{"formula": "Zr3GaC", "sg": "Cmcm", "xc": "PBEsol", "formation energy from the elements [eV per atom]": -0.74}
{"formula": "NaLiSc2S4", "sg": "P3m1", "case": "3 + 3 superlattice", "xc": "revM11", "energy at which optical absorption first reaches 10 per micrometre [eV]": 9.230, "spectral reflectance at 589 nm [%]": 9.602, "n(589 nm)": 1.898, "imaginary refractive index (589 nm)": 0.000, "n(193 nm)": 2.115, "imaginary refractive index (193 nm)": 0.000}
{"formula": "ordered CdSe0.5S0.5", "sg": "P3m1", "case": "superlattice period 3 + 3", "xc": "Stillinger-Weber (force field)", "incompressibility [GPa]": 57}
{"formula": "Cr2FeAl", "sg": "Immm", "xc": "SevenNet-0 (machine-learned potential)", "cell volume per atom [Å³/atom]": 11.7}
{"formula": "L12 TiPd3", "xc": "r2SCAN", "DOS near E_F (about ±0.4 eV) [states/eV per atom]": 0.816}
{"formula": "ZrTiGaC", "sg": "Pm", "case": "superlattice period 1 + 1", "xc": "PBEsol", "cell volume per atom [Å³/atom]": 14.9}
{"formula": "NbRuO4", "sg": "Pmn2_1", "case": "superlattice period 2 + 2", "xc": "r2SCAN", "cell volume per atom [Å³/atom]": 11.3}
{"formula": "SrMg2SnGe", "sg": "P4/mmm", "case": "superlattice period 2 + 2", "xc": "r2SCAN", "formation energy from the elements [eV per atom]": -0.51}
{"formula": "Ba4CuAuAs2", "sg": "P4/nmm", "case": "2 + 2 superlattice", "xc": "SevenNet-0 (machine-learned potential)", "cell volume per atom [Å³/atom]": 32.4}
{"formula": "Rb2K2ZnCdPbSn", "sg": "Cm", "case": "superlattice period 2 + 2", "xc": "HSE06", "cell volume per atom [Å³/atom]": 40.1}
{"formula": "ordered Hf0.5Ti0.5V3", "sg": "P4mm", "case": "superlattice period 1 + 1", "xc": "r2SCAN", "DOS near E_F (about ±0.4 eV) [states/eV per atom]": 1.534}
{"formula": "ordered MnAl0.5In0.5", "sg": "P4/mmm", "xc": "r2SCAN", "remark": "doubtful", "cell volume per atom [Å³/atom]": 16.2}